Computed values

With r²SCAN, we obtain for LiZrSe2 (space group P-3m1) a magnetic moment of 0.00 μB/atom.
With r²SCAN, we obtain for V<sub>3</sub>P<sub>5</sub> (space group No. 8) a magnetic moment of 0.00 μB/atom.
Calculations on Mn<sub>5</sub>GeO<sub>12</sub> (space group No. 65) with r²SCAN yield a magnetic moment of 0.00 μB/atom.
With HSE06, we obtain for ZnGe<sub>2</sub>O<sub>5</sub> (space group No. 51) a magnetic moment of 0.00 μB/atom.
With r²SCAN, we obtain for caesium orthovanadate (Cs<sub>3</sub>VO<sub>4</sub>) (space group No. 59) a magnetic moment of 0.00 μB/atom.
With r²SCAN, we obtain for Hf<sub>5</sub>Ca<sub>3</sub>N<sub>8</sub> (space group No. 166) a magnetic moment of 0.00 μB/atom.
Calculations on TaHf<sub>3</sub>Sc<sub>8</sub>N<sub>12</sub> (space group No. 5) with r²SCAN yield a magnetic moment of 0.00 μB/atom.
With r²SCAN, we obtain for Li₂CuVSe₂S₂ (space group Cmm2) a magnetic moment of 0.00 μB/atom.
With r²SCAN+rVV10, we obtain for rock-salt tin monotelluride (space group No. 225) a magnetic moment of 0.00 μB/atom.
Calculations on Mn3SnGe2 (space group P6/mmm) with r²SCAN yield a magnetic moment of 0.00 μB/atom.
With r²SCAN, we obtain for ScZn<sub>4</sub>KO<sub>6</sub> (space group No. 166) a magnetic moment of 0.00 μB/atom.
With r²SCAN+rVV10, we obtain for MgLi<sub>2</sub>Se<sub>2</sub> (space group No. 160) a magnetic moment of 0.00 μB/atom.